Within r²SCAN, CePdTl (P-62m, hexagonal) is found to have an electric field gradient Vzz at Tl of -15.0 ×10²¹ V/m² and an asymmetry parameter of the electric field gradient at Tl of 0.22.